First-principles data

* BiITe on WSeS: r2SCAN+rVV10 with HSE06 band edges (remark: this method failed a lab check: barrier for holes) valence band offset E$_v$(WSeS) − E$_v$(BiITe) -0.167 eV
* CrTeSe in P3m1: r2SCAN + SOC MCA constant -0.17 MJ/m³, magnetocrystalline anisotropy energy -0.073 meV per magnetic atom
* Y6RhTe5 in C2/m: r2SCAN+rVV10 elastic tensor component C$_{15}$ -9.3 GPa, elastic tensor component C$_{35}$ 1.7 GPa
* KAsF$_6$ in R$\bar{3}$m, Si$_{As}$ defect, in the growth that favours it most: r2SCAN with HSE06 band edges (remark: further charges may be stable) defect formation energy at mid-gap 0.01 eV
* alpha-SnO in P4/nmm: r2SCAN+rVV10 EFG V$_{zz}$ (O) 0.16 ×10²¹ V/m²
* CoFe$_4$ in C2/m: r2SCAN elastic tensor component C$_{44}$ 73.6 GPa, elastic tensor component C$_{35}$ -9.1 GPa
* double perovskite NbTmBa$_2$O$_6$, Ti$_{Nb}$ defect, in the growth that favours it most: r2SCAN with HSE06 band edges defect formation energy of the 0 charge state for E$_F$ at the valence band edge 0.93 eV, defect formation energy of the -1 charge state for E$_F$ at the valence band edge 1.86 eV
* Ba6P3Cl2 in C2/m: r2SCAN+rVV10 total magnetic moment per atom 0.00 μB/atom